{"compound": "orthorhombic dibismuth tetroxide", "space_group": "Pnna, no. 52", "system": "point defect As_{Bi} (site 1 of 2), 1 in 16", "method": "WC", "remark": "doubtful: it includes the strain energy of another functional's geometry", "energy of substitution [eV]": 0.72}
{"compound": "hexagonal Sn2MnHf6", "space_group": "P-62m, no. 189", "system": "point defect Ga_{Sn}, 1 in 6", "method": "DFT (PBEsol)", "remark": "doubtful", "energy of substitution [eV]": 0.07}
{"compound": "rock-salt TiC", "space_group": "Fm-3m", "system": "Co substituting for Ti, 1 in 16", "method": "DFT (PBEsol)", "energy of substitution [eV]": 4.20}
{"compound": "Nb2MoVS8", "space_group": "P-6m2", "system": "P substituting for S (site 2 of 4), 1 in 24", "method": "r2SCAN+D3(BJ)", "energy of substitution [eV]": 1.84}
{"compound": "orthorhombic In6NPSb4", "space_group": "Pmm2, no. 25", "system": "point defect Ge_{Sb} (site 1 of 2), 1 in 8", "method": "AM05", "remark": "doubtful: it includes the strain energy of another functional's geometry", "energy of substitution [eV]": 0.63}
{"compound": "FeCo2Ga", "space_group": "Fm-3m", "system": "Ag substituting for Ga, 1 in 8", "method": "r2SCAN meta-GGA", "energy of substitution [eV]": 2.56}
{"compound": "skutterudite Fe4EuSb12", "system": "point defect Cr_{Fe}, 1 in 8", "method": "DFT (PBEsol)", "remark": "not the ground state; doubtful: the cells may be in different spin or electronic states, so their differences needn't come from the stated change", "energy of substitution [eV]": 0.62}
{"compound": "hexagonal Zn2Sr", "space_group": "P6_3/mmc, no. 194", "system": "point defect Al_{Zn} (6-fold site), 1 in 24", "method": "HSE06 hybrid DFT", "energy of substitution [eV]": -0.29}
{"compound": "cubic ReO3", "space_group": "Pm-3m", "system": "Se substituting for O, 1 in 24", "method": "SevenNet-0 (machine-learned potential)", "energy of substitution [eV]": 3.60}
{"compound": "hexagonal AlTa2TiC2", "space_group": "P6_3/mmc, no. 194", "system": "point defect Sn_{Al}, 1 in 8", "method": "HSE06 hybrid DFT", "energy of substitution [eV]": 0.78}
{"compound": "rhombohedral ZnNiIrBa", "space_group": "R3m, no. 160", "system": "point defect Au_{Zn}, 1 in 8", "method": "r2SCAN meta-GGA", "energy of substitution [eV]": 0.25}
{"compound": "NbRhNi4", "space_group": "F-43m", "system": "Fe substituting for Rh, 1 in 4", "method": "r2SCAN meta-GGA", "remark": "doubtful: the cells may be in different spin or electronic states, so their differences needn't come from the stated change", "energy of substitution [eV]": 0.31}
{"compound": "cubic InAu2Ca", "space_group": "Fm-3m, no. 225", "system": "point defect Ga_{Au}, 1 in 16", "method": "r2SCAN meta-GGA", "remark": "doubtful", "energy of substitution [eV]": 0.73}
{"compound": "tetragonal Ba2As", "space_group": "I4/mmm, no. 139", "system": "point defect P_{As}, 1 in 10", "method": "DFT (PBEsol)", "energy of substitution [eV]": 0.24}
{"compound": "titanite-type CaGe2O5", "space_group": "C2/c", "system": "C substituting for Ge (6-fold site), 1 in 8", "method": "DFT (PBEsol)", "energy of substitution [eV]": 4.46}
{"compound": "triclinic Sn2GeTe4", "space_group": "P-1, no. 2", "system": "point defect Al_{Sn}, 1 in 10", "method": "SOGGA", "remark": "doubtful: it includes the strain energy of another functional's geometry", "energy of substitution [eV]": -0.09}
{"compound": "C-type lutetium disilicate", "system": "point defect Se_{O} (site 3 of 3), 1 in 28", "method": "vdW-DF-cx", "remark": "doubtful: it includes the strain energy of another functional's geometry", "energy of substitution [eV]": 5.10}
{"compound": "A15 Ta3Au", "space_group": "Pm-3n", "system": "Re substituting for Ta, 1 in 24", "method": "MACE-MPA-0 (machine-learned potential)", "energy of substitution [eV]": -0.09}
{"compound": "ilmenite-type ZnSiO3", "space_group": "R-3", "system": "Ge substituting for Si, 1 in 8", "method": "DFT (PBEsol)", "energy of substitution [eV]": 3.13}
{"compound": "tetradymite-type Bi2Se2Te", "system": "point defect Ru_{Bi}, 1 in 14", "method": "MACE-MPA-0 (machine-learned potential)", "remark": "doubtful: it includes the strain energy of another functional's geometry", "energy of substitution [eV]": 1.20}
{"compound": "rhombohedral TiRu2PbO6", "space_group": "R3, no. 146", "system": "point defect Sn_{Pb}, 1 in 4", "method": "MACE-MPA-0 (machine-learned potential)", "energy of substitution [eV]": -0.39}
{"compound": "tetragonal AlZr6Mg", "space_group": "P4/mmm, no. 123", "system": "point defect In_{Mg}, 1 in 4", "method": "r2SCAN+rVV10", "energy of substitution [eV]": -1.45}
{"compound": "cubic Sr2BaO", "space_group": "Fd-3m, no. 227", "system": "point defect La_{Sr}, 1 in 16", "method": "DFT (PBEsol)", "remark": "doubtful", "energy of substitution [eV]": -0.37}
{"compound": "In6P5As", "space_group": "Pmm2", "system": "Al substituting for In (site 4 of 4), 1 in 12", "method": "r2SCAN meta-GGA", "energy of substitution [eV]": -0.61}
{"compound": "trigonal CuRh2", "space_group": "P-3m1, no. 164", "system": "point defect Co_{Cu}, 1 in 9", "method": "PET-OMat-S (machine-learned potential)", "energy of substitution [eV]": 0.26}
{"compound": "triclinic Zr2Hf2S3Se5", "space_group": "P1, no. 1", "system": "point defect Br_{Se} (site 4 of 5), 1 in 10", "method": "r2SCAN+D3(BJ)-ATM", "remark": "doubtful: it includes the strain energy of another functional's geometry", "energy of substitution [eV]": -0.18}
{"compound": "monoclinic Zn2SSe", "space_group": "Cm, no. 8", "system": "point defect Te_{S} (site 1 of 3), 1 in 9", "method": "rev-vdW-DF2", "remark": "doubtful: it includes the strain energy of another functional's geometry", "energy of substitution [eV]": 1.14}
{"compound": "orthorhombic ZnPd3Sr2Si4", "space_group": "C222, no. 21", "system": "point defect Pb_{Si} (site 3 of 3), 1 in 12", "method": "HSE06 hybrid DFT", "energy of substitution [eV]": 0.11}
{"compound": "tetragonal NiRh2Ti", "space_group": "P4/mmm, no. 123", "system": "point defect Pd_{Ni}, 1 in 8", "method": "BEEF-vdW", "energy of substitution [eV]": 0.08}
{"compound": "wurtz-stannite GaCd2AgS4", "system": "point defect Ni_{Ga}, 1 in 4", "method": "N12", "remark": "doubtful: it includes the strain energy of another functional's geometry", "energy of substitution [eV]": 2.70}
{"compound": "CuAl2-type iron digermanide", "system": "point defect In_{Fe}, 1 in 8", "method": "r2SCAN meta-GGA", "energy of substitution [eV]": 1.85}
{"compound": "monoclinic rubidium polyphosphate", "space_group": "P2_1/c, no. 14", "system": "point defect Cs_{Rb}, 1 in 8", "method": "HSE06 hybrid DFT", "energy of substitution [eV]": 0.03}